formula & symmetry & system & method & result \\
\hline
trigonal Li$_{12}$Zr$_{26}$N$_{39}$ & P$\bar{3}$ & (0001) surface & r2SCAN & work function 3.93 eV \\
monoclinic SFWO & P2$_1$/c & (11$\bar{2}$) surface & r2SCAN & surface energy 1.10 J/m^2 \\
tetragonal Y$_2$AlBN$_4$ & I$\bar{4}$ & - & HSE06 & atomic volume 11.1 Å³ per atom \\
tetragonal AcNi$_2$B$_2$C & I4/mmm & - & r2SCAN & density 8.50 g/cm3; energy relative to competing phases 61 meV/atom; cohesive energy per atom 5.83 eV per atom; density of states at the Fermi level 0.34 per eV per atom \\
monoclinic Sr$_3$PdO$_4$ & P2/m & - & r2SCAN & atomic volume 15.8 Å³ per atom \\
rhombohedral ThPaC$_2$ & R$\bar{3}$m & (10$\bar{1}$4) surface & r2SCAN+rVV10 & surface energy 1.25 J/m^2 \\
tetragonal tantalum monosulfide & I4$_1$md & - & r2SCAN+rVV10 & bulk modulus B$_0$ 216 GPa \\
tetragonal ThRuC$_2$ & P4$_1$ & (113) surface & r2SCAN & surface energy 1.65 J/m^2 \\